DFT results

## baddeleyite (ZrO$_2$), magnesium-niobium pair (Mg$_{\mathrm{Zr}}$–Nb$_{\mathrm{Zr}}$), charge -2, spin 1/2, about C1 symmetry, nucleus: Zr with 7 O at 2.06 to 2.28 Å, 3.44 Å from the atom with the most spin
r2SCAN on HSE06 geometries results
remark: not checked against measurements
C$_Q$(⁹¹Zr): -22.9 MHz

## ordered Hf$_{0.5}$Zr$_{0.5}$O$_2$ (space group Pc, monoclinic), strontium-yttrium pair (Sr$_{\mathrm{Hf}}$–Y$_{\mathrm{Hf}}$), polar orthorhombic phase, Hf and Zr in alternate (001) planes, charge 0, spin 1/2, about C1 symmetry, nucleus: Zr with 7 O at 2.06 to 2.23 Å, 2.13 Å from the atom with the most spin
DD-PBE0 on HSE06 geometries results
remark: a lower, rearranged state exists
C$_Q$(⁹¹Zr): 29.9 MHz
integrated spin magnetization in the atom's Voronoi volume: -0.021 electrons